Task: estimate the HSE06 hybrid DFT result for CuSiAsO (space group R3m).
Answer: volume 16.4 Å³/atom

Task: estimate the r2SCAN meta-GGA result for LaNbSe4 (space group P2/c).
Answer: formation energy -1.41 eV/atom

Q: What does DFT (PBEsol) give for LaLuCu₂O₂S₂ (space group P4mm)?
A: The elastic constant C13 is 67.95 GPa, the elastic constant C33 is 125.3 GPa, the elastic constant C44 is 14.41 GPa, the Poisson's ratio (Hill average) is 0.356, the longitudinal speed of sound in a polycrystal is 4.380 km/s and the transverse speed of sound in a polycrystal is 2.074 km/s.

Task: estimate the r2SCAN meta-GGA result for Al4P3Sb (space group P3m1) (remark: without LO-TO splitting).
Answer: highest zone-center phonon frequency 456 cm-1

Task: estimate the DFT-LDA result for BaAuGa₂Al (space group I4̄m2).
Answer: formation energy -0.52 eV/atom

Task: estimate the HSE06 hybrid DFT result for BaSe₂S (space group P4̄2₁m) (uniaxial [100] strain of -3%, laterally clamped).
Answer: calculated smallest direct gap 1.921 eV, energy relative to the unstrained cell 4.173 meV/atom and uniaxial stress, positive in tension -1.643 GPa

Q: What does optPBE-vdW give for TaNb₃AsBi₃ (space group Pmm2)?
A: The volume is 22.2 Å³/atom.

Task: estimate the DFT (PBEsol) result for ordered Cd₀.₆Zn₀.₄S₀.₂Te₀.₈ (space group Cm).
Answer: formation energy -0.43 eV/atom

Q: What does DFT-LDA give for LaCuSn (space group F4̄3m)?
A: The density of states within about 0.2 eV of the Fermi level is 0.125 states/eV per atom, the shear modulus (Hill average) is 38.23 GPa, the Young's modulus (Hill average) is 98.97 GPa, the elastic constant C11 is 168.4 GPa, the elastic constant C12 is 36.16 GPa and the elastic constant C44 is 26.05 GPa.

Q: What does DFT (PBEsol) give for TaTiCN (space group Imm2)?
A: The volume is 10.5 Å³/atom.

Task: estimate the HSE06 hybrid DFT result for SrZrO₃ (space group R3̄).
Answer: calculated band gap 6.33 eV

Task: estimate the PBEsol+SOC result for Mo2IrRh (space group P4/mmm) (+2.4% biaxial strain in the (001) plane, other dimensions held).
Answer: density of states within about 0.2 eV of the Fermi level 0.566 states/eV per atom and mean Fermi velocity 6.318 10⁵ m/s

Q: What does HSE06 hybrid DFT give for NiAuAl2 (space group R3m)?
A: The volume is 14.9 Å³/atom.

Task: estimate the HSE06+D3(BJ) result for ThSe₂Cl₂ (space group C2/m) ((001) plane strained biaxially by -3%).
Answer: calculated band gap 1.81 eV

Q: What does r²SCAN+D3(BJ) give for CsLi2SbBr6 (space group R-3)?
A: The mean electron effective mass is 0.86 m_e.

Q: What does WC give for NbP (space group R3m)?
A: The density of states within about 0.2 eV of the Fermi level is 0.738 states/eV per atom and the mean Fermi velocity is 3.695 10⁵ m/s.